Compound & Space group & System & Functional & Remark & Surface energy [J/m²] \\
\hline
ClFLi$_{2}$(11$\bar{2}$0) surface & P3m1 & 10.7 Å thick film & RPBE & doubtful: it includes the strain energy of another functional's geometry & -0.08 \\
Ag$_{3}$Li(100) surface & I4/mmm & 6.0 Å thick film & PET-OMAD-S (machine-learned potential) & - & 0.99 \\
pseudobrookite-type trititanium pentaoxide(001) surface & - & 5.0 Å thick film & PBEsol & - & 1.01 \\
CoFeSi$_{4}$(100) surface & C2/m & 12.3 Å thick film & r2SCAN & doubtful: it includes the strain energy of another functional's geometry & 1.58 \\
CoCu$_{3}$(001) surface & Cmcm & 7.0 Å thick film & PBE & doubtful: it includes the strain energy of another functional's geometry & 2.02 \\
MnPdTe$_{2}$(10$\bar{1}$0) surface & P$\bar{3}$m1 & 3.6 Å thick film & CHGNet 0.3.0 (machine-learned potential) & - & 0.19 \\
As$_{2}$Ga$_{2}$ScTa(110) surface & F222 & 6.6 Å thick film & PBEsol & - & 1.30 \\
AlInO$_{3}$(11$\bar{2}$0) surface & R3c & 5.2 Å thick film & r2SCAN & - & 1.38 \\
Mg$_{2}$S$_{3}$Sn(10$\bar{1}$0) surface & P$\bar{3}$m1 & 13.1 Å thick film & WC & doubtful: it includes the strain energy of another functional's geometry & 0.93 \\
ZrNbC2 & R-3m & (10-10) surface, 3.7 Å film & PBEsol & - & 3.00 \\
EuGe2-type calcium disilicide(11$\bar{2}$0) surface & - & 5.8 Å thick film & PBE & - & 0.80 \\
AuInTe$_{2}$(11$\bar{2}$0) surface & P3m1 & 4.5 Å thick film & MACE-MPA-0 (machine-learned potential) & - & 0.15 \\
AgBiIn(100) surface & Imm2 & 8.0 Å thick film & PET-OMat-S (machine-learned potential) & - & 0.30 \\
Pb$_{2}$SeSnTe$_{2}$(11$\bar{2}$0) surface & P$\bar{3}$m1 & 8.9 Å thick film & PBEsol & - & 0.34 \\
IScSe$_{2}$Sn(100) surface & I$\bar{4}$m2 & 9.0 Å thick film & PET-OMat-S (machine-learned potential) & - & 0.14 \\
AuBi$_{2}$CuFe$_{2}$(001) surface & P$\bar{4}$m2 & 7.6 Å thick film & SevenNet-l3i5 (machine-learned potential) & - & 0.51 \\
AgCuInSn(100) surface & Pmn2$_{1}$ & 4.1 Å thick film & PBEsol & - & 0.80 \\
CaMgO$_{4}$(001) surface & P2$_{1}$/c & 5.2 Å thick film & MACE-MPA-0 (machine-learned potential) & - & 0.68 \\
ordered Cs$_{0.5}$Rb$_{0.5}$(010) surface & P2$_{1}$/m & 21.0 Å thick film & PET-MAD-S 1.6 (machine-learned potential) & - & 0.06 \\
Co$_{2}$Fe$_{2}$Mn(001) surface & C2/m & 8.9 Å thick film & MEAM (force field) & - & 2.18 \\
SrZn2N2 & P-3m1 & (11-20) surface, 5.4 Å film & r2SCAN & - & 1.26 \\
Br$_{4}$KSc(010) surface & Cmmm & 5.3 Å thick film & MACE-MPA-0 (machine-learned potential) & - & 0.03 \\
rock-salt ScN & Fm-3m & (001) surface, 11.2 Å film & PBE & doubtful: it includes the strain energy of another functional's geometry & 1.14 \\
β-trigermanium tetranitride(0001) surface & P6$_{3}$/m & 4.6 Å thick film & LDA & doubtful: it includes the strain energy of another functional's geometry & 2.38 \\
Ni3S2 & R32 & (10-11) surface, 8.1 Å film & r2SCAN & doubtful: it includes the strain energy of another functional's geometry & 0.82 \\
Ga3PAsSb & P3m1 & (11-20) surface, 6.1 Å film & PBE & doubtful: it includes the strain energy of another functional's geometry & 0.52 \\
N$_{3}$NbTa$_{2}$(10$\bar{1}$0) surface & P$\bar{6}$2m & 18.0 Å thick film & PET-MAD-S 1.6 (machine-learned potential) & - & 3.26 \\
KSbS2 & C2/c & (001) surface, 5.9 Å film & MACE-MPA-0 (machine-learned potential) & - & 0.11 \\
AsGa$_{4}$P$_{2}$Sb(010) surface & Cm & 10.0 Å thick film & PBEsol & - & 0.67 \\
C$_{3}$Ta$_{2}$Ti(100) surface & C2/m & 6.6 Å thick film & PBEsol & - & 1.87 \\
BiKMg(100) surface & P4/nmm & 12.2 Å thick film & r²SCAN+rVV10 & doubtful: it includes the strain energy of another functional's geometry & 0.52 \\
RhPb2 & I4/mcm & (101) surface, 11.2 Å film & SevenNet-l3i5 (machine-learned potential) & - & 0.48 \\